rigid-ion Morse (force field) run on Sr3CaZn4O8 [Pm] finished: bulk modulus B = 93 GPa